Relaxed structures from a DFT study of one Nb atom on free-standing monolayer 1H-MoSe2 with one Se vacancy in the upper face

They can include metastable forms and reference structures, such as a clean host or a free molecule. Learned potentials proposed many of the starting structures, and made any amorphous part.

A slab (Mo27NbSe53, net moment 3 μB), relaxed in r2SCAN+rVV10:
81
Lattice="14.8664 8.5831 0 -14.8664 8.5831 0 0 0 17" pbc="T T F"
Se -14.849 8.572 6.679
Se 1.653 2.914 6.822
Se -11.491 8.54 6.813
Se -1.698 14.277 6.822
Se 1.724 14.263 6.813
Se -4.938 2.85 6.924
Se -1.639 2.861 6.865
Se -9.843 5.682 6.89
Se -6.573 5.709 6.937
Se -3.287 5.712 6.936
Se 0.006 5.746 6.91
Se 3.316 5.719 6.931
Se 6.607 5.711 6.94
Se -8.239 8.578 6.932
Se -4.94 8.574 6.95
Se -1.643 8.588 6.94
Se 1.668 8.585 6.939
Se 4.97 8.573 6.95
Se 8.276 8.573 6.936
Se 11.569 8.571 6.865
Se -9.901 11.433 6.915
Se -6.602 11.428 6.938
Se -3.296 11.434 6.931
Se 0.014 11.44 6.915
Se 3.318 11.428 6.932
Se 6.635 11.419 6.937
Se -4.974 14.287 6.91
Mo -13.232 9.486 8.369
Mo 0.035 15.298 8.37
Mo -1.546 0.892 8.465
Mo 0.002 3.804 8.523
Mo -11.524 6.652 8.502
Mo -3.295 15.261 8.523
Mo -6.582 3.799 8.593
Mo -3.274 3.78 8.571
Mo 3.295 3.78 8.554
Mo -8.239 6.661 8.58
Mo -4.931 6.662 8.603
Mo -1.636 6.672 8.589
Mo 1.659 6.668 8.585
Mo 4.96 6.66 8.602
Mo 8.27 6.663 8.589
Mo -9.932 9.522 8.557
Mo -6.599 9.527 8.602
Mo -3.289 9.539 8.602
Mo 0.014 9.543 8.592
Mo 3.315 9.533 8.602
Mo 6.631 9.522 8.603
Mo 9.955 9.527 8.571
Mo -8.259 12.381 8.592
Mo -4.946 12.395 8.585
Mo -1.627 12.421 8.554
Mo 1.653 12.422 8.558
Mo 4.977 12.387 8.58
Se 1.586 2.736 10.15
Se -4.916 2.837 10.239
Se -1.574 2.75 10.188
Se -9.909 5.72 10.214
Se -3.271 5.684 10.245
Se 0.011 5.685 10.223
Se 3.295 5.677 10.237
Se -11.686 8.54 10.175
Se -8.283 8.574 10.234
Se 8.308 8.572 10.245
Se 11.697 8.57 10.188
Se -9.932 11.418 10.227
Se -3.27 11.473 10.237
Se 0.011 11.474 10.228
Se 3.299 11.468 10.235
Se -4.919 14.313 10.223
Se -1.578 14.423 10.151
Se 1.627 14.432 10.176
Se -6.592 5.71 10.251
Se 6.618 5.707 10.253
Nb -14.589 8.424 10.321
Se -4.94 8.576 10.259
Se -1.634 8.581 10.253
Se 1.66 8.576 10.252
Se 4.968 8.572 10.259
Se -6.598 11.44 10.252
Se 6.625 11.435 10.251

A slab (Mo27NbSe53, net moment 3 μB), relaxed in r2SCAN+rVV10:
81
Lattice="14.8664 8.5831 0 -14.8664 8.5831 0 0 0 17" pbc="T T F"
Nb -0.001 1.909 6.197
Se -1.903 3.002 7.189
Se 1.9 3.002 7.188
Se -0.001 5.813 7.349
Se -11.478 8.541 7.302
Se 11.476 8.541 7.301
Se -1.702 14.196 7.343
Se 1.701 14.196 7.344
Se 0 16.932 7.26
Se -3.369 5.794 7.423
Se 3.367 5.793 7.424
Se -1.671 8.613 7.448
Se 1.669 8.612 7.448
Se -0.001 11.417 7.448
Se -9.827 11.455 7.431
Se 9.824 11.456 7.43
Se -4.986 14.273 7.438
Se 4.984 14.273 7.438
Se -6.625 5.729 7.476
Se 6.622 5.729 7.476
Se -8.238 8.578 7.458
Se -4.978 8.598 7.485
Se 4.976 8.597 7.485
Se 8.236 8.578 7.459
Se -6.6 11.437 7.481
Se -3.325 11.416 7.463
Se 3.324 11.416 7.463
Se 6.597 11.437 7.481
Mo -1.649 0.979 8.779
Mo 1.647 0.979 8.78
Mo -0.001 3.809 8.867
Mo -0.001 15.163 8.911
Mo 3.356 3.85 9.044
Mo -3.359 3.85 9.044
Mo 3.285 15.25 9.02
Mo -3.286 15.251 9.019
Mo -8.275 6.678 9.121
Mo -4.976 6.689 9.133
Mo -1.664 6.68 9.061
Mo 1.661 6.679 9.062
Mo 4.974 6.688 9.133
Mo 8.273 6.678 9.121
Mo -9.933 9.532 9.06
Mo -6.622 9.541 9.146
Mo -3.314 9.533 9.136
Mo -0.001 9.527 9.11
Mo 3.312 9.533 9.136
Mo 6.62 9.541 9.146
Mo 9.931 9.533 9.06
Mo -8.243 12.402 9.131
Mo -4.951 12.392 9.128
Mo -1.66 12.382 9.09
Mo 1.658 12.382 9.091
Mo 4.949 12.392 9.128
Mo 8.24 12.402 9.131
Se -1.582 2.782 10.528
Se 1.579 2.782 10.529
Se -0.001 5.635 10.636
Se -11.744 8.607 10.609
Se 11.742 8.608 10.608
Se -4.926 2.847 10.742
Se 4.924 2.846 10.742
Se -3.289 5.705 10.747
Se 3.286 5.704 10.748
Se -4.898 14.334 10.745
Se 4.897 14.334 10.746
Se -1.602 14.375 10.685
Se 1.6 14.374 10.685
Se -6.628 5.728 10.793
Se 6.626 5.728 10.793
Se -8.323 8.592 10.771
Se -4.968 8.585 10.803
Se -1.646 8.552 10.763
Se 1.644 8.551 10.764
Se 4.966 8.585 10.803
Se 8.321 8.592 10.771
Se -0.001 11.448 10.757
Se -6.604 11.453 10.801
Se -3.288 11.454 10.785
Se 3.286 11.453 10.785
Se 6.602 11.453 10.802

A slab (Mo27NbSe53, net moment 3 μB), relaxed in r2SCAN+rVV10:
81
Lattice="14.8664 8.5831 0 -14.8664 8.5831 0 0 0 17" pbc="T T F"
Nb 0.003 15.202 6.003
Se -0.001 0.072 7.488
Se -1.794 14.22 7.459
Se 1.79 14.219 7.467
Se -1.684 2.878 7.592
Se 1.682 2.883 7.588
Se -9.86 5.722 7.634
Se -0.002 5.728 7.65
Se 9.858 5.723 7.633
Se -11.54 8.621 7.578
Se 11.538 8.623 7.58
Se -3.331 11.409 7.646
Se -0.001 11.413 7.616
Se 3.329 11.409 7.647
Se -4.967 2.874 7.663
Se 4.965 2.875 7.661
Se -6.594 5.724 7.678
Se -3.31 5.724 7.671
Se 3.308 5.726 7.67
Se 6.592 5.725 7.677
Se -8.246 8.59 7.664
Se -4.962 8.574 7.683
Se -1.661 8.571 7.665
Se 1.659 8.572 7.666
Se 4.961 8.575 7.684
Se 8.245 8.591 7.666
Se -6.616 11.442 7.672
Se 6.614 11.442 7.674
Mo -0.004 15.262 9.056
Mo -1.601 0.941 9.178
Mo 1.599 0.951 9.173
Mo -11.559 6.714 9.224
Mo 11.557 6.716 9.225
Mo -6.606 3.818 9.334
Mo -3.294 3.802 9.31
Mo -0.001 3.779 9.261
Mo 3.292 3.803 9.308
Mo 6.604 3.819 9.333
Mo -8.253 6.683 9.321
Mo -4.951 6.67 9.342
Mo -1.651 6.665 9.322
Mo 1.649 6.665 9.322
Mo 4.949 6.671 9.342
Mo 8.251 6.683 9.321
Mo -9.924 9.543 9.295
Mo -6.611 9.54 9.336
Mo -3.306 9.533 9.328
Mo -0.001 9.536 9.305
Mo 3.304 9.533 9.329
Mo 6.609 9.54 9.338
Mo 9.922 9.543 9.298
Mo -4.951 12.407 9.306
Mo -1.646 12.393 9.256
Mo 1.643 12.391 9.258
Mo 4.949 12.407 9.308
Se -1.583 14.41 10.816
Se 1.579 14.41 10.816
Se -1.595 2.763 10.918
Se 1.594 2.765 10.918
Se -9.957 5.756 10.94
Se 9.954 5.755 10.939
Se -11.677 8.591 10.892
Se 11.674 8.587 10.897
Se -0.002 11.476 10.934
Se -4.938 2.849 10.976
Se 4.936 2.849 10.973
Se -6.614 5.725 10.995
Se -3.286 5.697 10.987
Se -0.001 5.672 10.955
Se 3.285 5.697 10.986
Se 6.612 5.724 10.994
Se -8.289 8.591 10.979
Se -4.954 8.587 10.996
Se -1.643 8.581 10.977
Se 1.64 8.581 10.977
Se 4.952 8.586 10.997
Se 8.286 8.59 10.981
Se -6.595 11.459 10.983
Se -3.277 11.476 10.956
Se 3.275 11.475 10.957
Se 6.593 11.459 10.985

A slab (Mo27NbSe53, net moment 3 μB), relaxed in r2SCAN+rVV10:
81
Lattice="14.8664 8.5831 0 -14.8664 8.5831 0 0 0 17" pbc="T T F"
Nb -13.166 9.528 6.003
Se 1.652 3 7.453
Se -11.422 8.486 7.477
Se -0.066 17.106 7.492
Se -1.7 2.838 7.582
Se -0.028 5.742 7.633
Se 3.319 5.738 7.644
Se -8.217 8.555 7.648
Se 11.534 8.58 7.596
Se -9.885 11.436 7.616
Se -1.663 14.24 7.582
Se 1.632 14.243 7.576
Se 4.982 14.238 7.634
Se -4.964 14.28 7.65
Se -6.602 5.693 7.675
Se -3.319 5.705 7.667
Se 6.612 5.712 7.665
Se -4.948 8.558 7.684
Se -1.663 8.57 7.675
Se 1.649 8.567 7.67
Se 4.96 8.569 7.682
Se 8.254 8.564 7.671
Se -6.596 11.419 7.666
Se -3.308 11.412 7.669
Se -0.009 11.405 7.659
Se 3.304 11.405 7.662
Se 6.613 11.408 7.678
Se 9.893 11.423 7.665
Mo -13.224 9.519 9.057
Mo -0.039 3.775 9.227
Mo 13.255 9.48 9.183
Mo 3.274 15.214 9.223
Mo -0.033 15.273 9.167
Mo -3.304 3.777 9.3
Mo 3.308 3.787 9.255
Mo -4.958 6.649 9.339
Mo 1.645 6.643 9.305
Mo -8.271 6.652 9.309
Mo -1.662 6.655 9.321
Mo 4.956 6.655 9.327
Mo 8.267 6.656 9.322
Mo -9.909 9.525 9.26
Mo -6.605 9.514 9.33
Mo -3.304 9.52 9.342
Mo -0.006 9.513 9.33
Mo 3.299 9.514 9.335
Mo 6.614 9.511 9.342
Mo 9.926 9.511 9.311
Mo -8.26 12.376 9.306
Mo -4.95 12.381 9.321
Mo -1.651 12.389 9.305
Mo 1.64 12.382 9.292
Mo 4.951 12.365 9.321
Mo 8.256 12.371 9.336
Mo -3.275 15.253 9.262
Se 1.594 2.726 10.819
Se -11.691 8.572 10.816
Se -1.599 2.741 10.902
Se -0.007 5.645 10.939
Se 11.676 8.559 10.917
Se -9.941 11.408 10.934
Se 4.902 14.303 10.94
Se -1.602 14.375 10.918
Se 1.585 14.375 10.888
Se -6.627 5.703 10.987
Se -3.296 5.672 10.981
Se 3.288 5.659 10.954
Se 6.612 5.692 10.977
Se 1.645 8.542 10.981
Se -8.3 8.568 10.959
Se -4.96 8.561 10.997
Se -1.651 8.554 10.993
Se 4.952 8.556 10.995
Se 8.288 8.557 10.987
Se -6.612 11.431 10.978
Se -3.292 11.448 10.985
Se 0 11.443 10.97
Se 3.28 11.442 10.977
Se 6.6 11.424 10.995
Se 9.929 11.411 10.978
Se -4.914 14.307 10.955

A slab (Mo27NbSe53, net moment 3 μB), relaxed in r2SCAN+rVV10:
81
Lattice="14.8664 8.5831 0 -14.8664 8.5831 0 0 0 17" pbc="T T F"
Se -1.322 14.015 6.568
Se 1.902 14.172 6.82
Se 1.631 2.81 6.94
Se -1.643 2.987 6.9
Se -4.96 3.111 6.927
Se 6.402 5.58 6.915
Se -11.583 8.553 6.932
Se 11.506 8.9 6.893
Se -0.043 17.041 6.895
Se -9.805 5.683 6.99
Se 3.251 5.676 7.011
Se -6.583 5.791 7.026
Se -3.275 5.822 7.008
Se 0.012 5.771 6.984
Se 5.004 8.537 7.034
Se -8.269 8.578 7.001
Se -4.944 8.621 7.025
Se -1.614 8.617 7.005
Se 1.711 8.562 7.006
Se -9.985 11.364 6.991
Se -6.665 11.41 7.01
Se -3.289 11.446 6.974
Se 0.116 11.362 6.98
Se 3.419 11.369 6.998
Se 6.676 11.419 7.036
Se -5.077 14.228 6.969
Se 8.318 8.517 7.072
Nb -2.219 15.552 8.249
Mo -1.528 1.135 8.526
Mo -13.316 9.453 8.537
Mo 0.318 15.07 8.463
Mo 3.244 3.74 8.648
Mo 0.004 3.836 8.607
Mo 10.148 7.487 8.63
Mo -9.966 9.482 8.644
Mo -4.962 12.325 8.639
Mo -1.558 12.377 8.564
Mo 1.775 12.366 8.617
Mo 3.37 15.217 8.596
Mo 6.491 3.749 8.667
Mo -6.577 3.894 8.696
Mo -3.274 3.912 8.654
Mo 7.911 6.375 8.668
Mo 4.902 6.602 8.68
Mo -8.236 6.698 8.675
Mo -4.927 6.731 8.686
Mo -1.618 6.726 8.665
Mo 1.647 6.669 8.669
Mo -6.638 9.532 8.673
Mo 0.07 9.518 8.664
Mo 3.359 9.491 8.681
Mo 6.639 9.514 8.693
Mo -3.264 9.579 8.661
Mo 9.942 9.974 8.664
Mo 5.028 12.371 8.672
Se -11.704 8.533 10.247
Se 11.721 8.713 10.209
Se -1.402 14.341 10.231
Se 1.551 2.721 10.259
Se -1.578 2.889 10.298
Se 3.233 5.644 10.326
Se -9.878 5.718 10.31
Se 0.009 5.714 10.311
Se 9.786 5.657 10.303
Se -3.252 5.798 10.334
Se 4.994 8.534 10.342
Se 8.367 8.514 10.272
Se -8.301 8.59 10.333
Se -4.933 8.643 10.328
Se -1.613 8.627 10.327
Se 1.691 8.566 10.341
Se -10.008 11.35 10.325
Se -6.646 11.427 10.311
Se 3.367 11.414 10.322
Se 6.658 11.429 10.345
Se -3.24 11.52 10.277
Se 0.069 11.457 10.267
Se 1.789 14.28 10.29
Se -4.906 3.074 10.432
Se 6.409 5.574 10.431
Se -6.591 5.799 10.351

A slab (Mo27NbSe53, net moment 3 μB), relaxed in r2SCAN+rVV10:
81
Lattice="14.8664 8.5831 0 -14.8664 8.5831 0 0 0 17" pbc="T T F"
Se 11.544 9.132 6.26
Se -1.371 14.01 6.433
Se -1.597 3.17 6.526
Se -0.006 17.088 6.509
Se 1.694 2.856 6.66
Se 0.041 5.877 6.739
Se -11.556 8.549 6.706
Se 1.792 14.197 6.676
Se -5.004 2.972 6.753
Se -6.61 5.72 6.844
Se 3.315 5.734 6.83
Se -3.315 5.849 6.76
Se -8.27 8.549 6.819
Se -9.91 11.408 6.814
Se 5.009 14.227 6.83
Se 6.562 5.66 6.887
Se -4.965 8.617 6.853
Se 1.717 8.63 6.866
Se 5.036 8.568 6.938
Se -1.648 8.666 6.851
Se 6.648 11.345 6.91
Se 0.059 11.381 6.854
Se 3.374 11.394 6.881
Se -3.375 11.477 6.916
Se 8.326 8.433 6.992
Se -6.605 11.465 6.952
Se 10.013 5.822 7.287
Nb 12.376 7.28 7.6
Mo -1.52 1.227 8.031
Mo -13.325 9.464 8.237
Mo 0.133 15.207 8.199
Mo -3.269 3.906 8.35
Mo 0.049 3.902 8.293
Mo 3.267 3.762 8.424
Mo -1.64 6.723 8.442
Mo -9.968 9.49 8.443
Mo 10.092 9.671 8.396
Mo 3.299 15.233 8.406
Mo -6.579 3.812 8.509
Mo -8.266 6.654 8.493
Mo -4.949 6.697 8.485
Mo 1.66 6.706 8.475
Mo -6.658 9.48 8.514
Mo 0.04 9.541 8.53
Mo -3.315 9.557 8.538
Mo -1.634 12.361 8.452
Mo 1.696 12.405 8.482
Mo 5 12.357 8.541
Mo 6.514 3.764 8.562
Mo 4.925 6.629 8.552
Mo 3.352 9.526 8.568
Mo 6.711 9.468 8.596
Mo 8.054 6.458 8.713
Mo -5.002 12.341 8.714
Mo 10.655 6.902 9.457
Se -1.544 2.92 9.913
Se 11.986 8.892 9.936
Se -1.727 14.495 9.872
Se 1.535 2.731 9.968
Se -11.76 8.567 10.011
Se -4.833 2.912 10.099
Se 3.218 5.641 10.137
Se -3.266 5.728 10.091
Se 0.005 5.708 10.067
Se -8.351 8.538 10.148
Se -10.044 11.348 10.142
Se 0.023 11.489 10.15
Se 4.924 14.313 10.134
Se 1.602 14.396 10.069
Se -6.595 5.725 10.152
Se 5.006 8.546 10.227
Se 8.612 8.479 10.214
Se -4.972 8.564 10.173
Se -1.637 8.574 10.16
Se 1.674 8.568 10.193
Se -6.749 11.28 10.222
Se -3.222 11.435 10.227
Se 6.681 11.412 10.21
Se 3.318 11.462 10.195
Se 6.374 5.594 10.316
Se -5.438 13.86 10.74

A slab (Mo27NbSe53, net moment 3 μB), relaxed in r2SCAN+rVV10:
81
Lattice="14.8664 8.5831 0 -14.8664 8.5831 0 0 0 17" pbc="T T F"
Se -0.001 0.007 6.682
Se -1.651 2.918 6.842
Se 1.649 2.918 6.843
Se -11.535 8.563 6.849
Se 11.532 8.562 6.848
Se -1.697 14.286 6.845
Se 1.694 14.287 6.845
Se -4.952 2.861 6.935
Se 4.95 2.861 6.934
Se -9.872 5.706 6.915
Se -3.308 5.735 6.943
Se 3.306 5.735 6.942
Se 9.87 5.706 6.915
Se -0.001 5.769 6.917
Se -1.66 8.604 6.948
Se 1.658 8.604 6.948
Se -3.311 11.445 6.944
Se 3.309 11.445 6.944
Se -0.001 11.451 6.924
Se -6.595 5.723 6.954
Se 6.593 5.723 6.953
Se -8.267 8.589 6.952
Se -4.963 8.589 6.963
Se 4.961 8.59 6.963
Se 8.264 8.589 6.952
Se -6.621 11.437 6.953
Se 6.619 11.438 6.954
Mo -1.589 0.929 8.413
Mo 1.585 0.929 8.415
Mo -0.002 15.342 8.409
Mo -0.001 3.825 8.524
Mo 11.553 6.668 8.528
Mo 3.312 15.252 8.529
Mo -6.595 3.812 8.608
Mo -3.285 3.801 8.571
Mo 3.284 3.801 8.571
Mo 6.593 3.812 8.608
Mo -8.26 6.675 8.601
Mo -4.951 6.677 8.615
Mo -1.651 6.687 8.595
Mo 1.649 6.687 8.595
Mo 4.949 6.677 8.615
Mo 8.258 6.675 8.6
Mo -9.956 9.536 8.58
Mo -6.622 9.538 8.618
Mo 6.619 9.539 8.618
Mo 9.954 9.536 8.58
Mo -3.307 9.55 8.613
Mo -0.001 9.556 8.601
Mo 3.305 9.551 8.614
Mo -4.964 12.404 8.598
Mo -1.642 12.428 8.569
Mo 1.64 12.428 8.569
Mo 4.961 12.404 8.598
Se -1.579 2.769 10.177
Se 1.578 2.77 10.178
Se -4.921 2.851 10.245
Se 4.92 2.851 10.245
Se -9.933 5.737 10.236
Se -0.001 5.703 10.227
Se 9.931 5.737 10.236
Se -11.717 8.565 10.192
Se 11.715 8.565 10.192
Se -3.287 11.482 10.25
Se -0.001 11.483 10.24
Se 3.285 11.482 10.25
Se -1.601 14.428 10.174
Se 1.598 14.428 10.174
Se -6.607 5.723 10.267
Se -3.285 5.699 10.251
Se 3.283 5.699 10.251
Se 6.605 5.723 10.266
Se -8.305 8.587 10.255
Se -4.959 8.589 10.272
Se -1.649 8.592 10.262
Se 1.647 8.593 10.262
Se 4.956 8.589 10.272
Se 8.303 8.587 10.255
Se -6.614 11.452 10.267
Se 6.612 11.452 10.267
Nb -0.005 17.154 10.318

A slab (Mo27NbSe53, net moment 3 μB), relaxed in r2SCAN+rVV10:
81
Lattice="14.8664 8.5831 0 -14.8664 8.5831 0 0 0 17" pbc="T T F"
Se -1.659 13.771 5.683
Nb -1.534 15.088 7.585
Se -0.005 0.033 7.705
Se 11.599 8.54 7.837
Se 1.674 2.84 7.898
Se -1.665 2.86 7.865
Se -6.61 5.746 7.944
Se -3.307 5.739 7.937
Se 0.001 5.741 7.928
Se -11.569 8.602 7.911
Se 9.904 11.444 7.926
Se 6.592 11.452 7.947
Se 4.932 14.317 7.936
Se 4.964 2.874 7.957
Se 3.305 5.731 7.954
Se 6.621 5.729 7.975
Se -8.263 8.606 7.957
Se -4.944 8.625 7.97
Se -1.657 8.622 7.962
Se 1.636 8.617 7.962
Se 4.947 8.592 7.966
Se 8.251 8.572 7.952
Se -6.594 11.462 7.983
Se -3.264 11.533 7.99
Se -0.048 11.522 7.977
Se 3.272 11.465 7.963
Se -4.914 14.298 7.984
Se 1.523 14.327 7.975
Mo -1.576 0.918 9.46
Mo -0.002 3.779 9.538
Mo -13.308 9.471 9.505
Mo -6.608 3.824 9.588
Mo -3.291 3.797 9.567
Mo 3.291 3.802 9.597
Mo 6.604 3.822 9.631
Mo -11.604 6.698 9.58
Mo -8.275 6.689 9.599
Mo -4.951 6.689 9.605
Mo -1.653 6.683 9.597
Mo 1.644 6.684 9.602
Mo 4.951 6.68 9.621
Mo 8.277 6.685 9.635
Mo -9.94 9.548 9.604
Mo -6.613 9.549 9.628
Mo 6.613 9.546 9.611
Mo 9.937 9.525 9.574
Mo -3.29 9.579 9.633
Mo -0.014 9.574 9.627
Mo 3.295 9.557 9.62
Mo -4.942 12.424 9.646
Mo 1.623 12.428 9.629
Mo 4.94 12.417 9.604
Mo -1.637 12.541 9.639
Mo 11.586 6.69 9.665
Mo 0.057 15.475 9.682
Se -1.598 2.764 11.18
Se 1.586 2.762 11.201
Se -3.293 5.699 11.245
Se -0.005 5.681 11.228
Se -9.941 5.752 11.245
Se -11.688 8.595 11.22
Se 11.678 8.635 11.22
Se 9.925 11.434 11.227
Se 4.93 2.862 11.272
Se -6.612 5.731 11.251
Se 3.281 5.71 11.263
Se 6.604 5.735 11.284
Se 9.915 5.732 11.317
Se -8.29 8.588 11.268
Se -4.948 8.596 11.275
Se -1.65 8.588 11.273
Se 1.64 8.594 11.27
Se 4.955 8.597 11.272
Se 8.297 8.61 11.261
Se -6.608 11.45 11.291
Se -3.255 11.506 11.289
Se -0.028 11.497 11.288
Se 3.293 11.471 11.275
Se 6.607 11.465 11.255
Se 1.644 14.373 11.284
Se -1.575 14.464 11.309

A slab (Mo27NbSe53, net moment 3 μB), relaxed in r2SCAN+rVV10:
81
Lattice="14.8664 8.5831 0 -14.8664 8.5831 0 0 0 17" pbc="T T F"
Se -1.645 13.433 6.144
Se -0.014 0.108 7.213
Se 11.526 8.595 7.287
Se -1.682 2.884 7.401
Se 1.683 2.873 7.419
Se -11.501 8.598 7.447
Se 0.121 11.349 7.363
Se -3.433 11.357 7.373
Se -4.984 2.878 7.467
Se 4.948 2.874 7.494
Se -9.86 5.723 7.464
Se -6.599 5.731 7.486
Se -3.313 5.715 7.472
Se -0.001 5.712 7.464
Se 3.292 5.724 7.491
Se 6.545 5.725 7.501
Se 9.79 5.754 7.46
Se -8.258 8.593 7.489
Se -4.982 8.56 7.473
Se -1.66 8.553 7.452
Se 1.67 8.556 7.468
Se 4.945 8.584 7.501
Se 8.213 8.579 7.512
Se -6.662 11.445 7.483
Se 6.602 11.447 7.491
Se 3.333 11.455 7.467
Se 1.658 14.397 7.506
Nb -1.519 15.245 7.681
Mo -1.646 12.349 8.817
Mo -13.233 9.495 9.025
Mo 13.218 9.522 8.963
Mo -6.614 3.828 9.143
Mo -3.306 3.795 9.116
Mo 0 3.766 9.082
Mo 3.289 3.813 9.14
Mo -11.47 6.68 9.134
Mo -8.239 6.683 9.148
Mo -4.947 6.671 9.145
Mo -1.657 6.657 9.123
Mo 1.637 6.663 9.139
Mo -6.613 9.534 9.142
Mo -3.319 9.529 9.101
Mo 0.004 9.525 9.094
Mo 3.293 9.546 9.138
Mo -9.911 9.554 9.146
Mo 9.918 9.558 9.117
Mo -4.977 12.418 9.088
Mo 1.65 12.406 9.08
Mo 4.963 12.42 9.145
Mo 6.574 3.827 9.163
Mo 4.914 6.678 9.169
Mo 8.17 6.659 9.175
Mo 11.238 6.882 9.172
Mo 6.586 9.552 9.16
Mo 0.471 15.724 9.266
Se -1.572 14.49 10.211
Se -3.221 11.528 10.647
Se -0.078 11.515 10.649
Se -1.607 2.749 10.714
Se 1.603 2.757 10.746
Se -4.959 2.863 10.785
Se 4.93 2.864 10.817
Se -9.868 5.731 10.817
Se -6.591 5.73 10.809
Se -3.287 5.694 10.791
Se -0.016 5.668 10.768
Se 3.257 5.707 10.817
Se 6.542 5.718 10.844
Se -11.636 8.588 10.77
Se -8.263 8.595 10.81
Se -4.938 8.597 10.793
Se -1.655 8.59 10.762
Se 1.624 8.593 10.785
Se 4.926 8.602 10.816
Se 8.26 8.602 10.797
Se 11.61 8.685 10.806
Se -6.592 11.452 10.781
Se 3.271 11.468 10.776
Se 6.601 11.461 10.811
Se 9.827 5.68 10.852
Se 1.737 14.322 10.856
